Calculated properties

compound & theory & remark & closest Br(ads)–W(surf) contact [angstrom] & longest Br-B bond length in the adsorbate [angstrom] \\
\hline
BBr3 adsorbed on W(110) & rev-vdW-DF2 & some starts fell apart, so it may be short-lived & 2.76 & 1.94 \\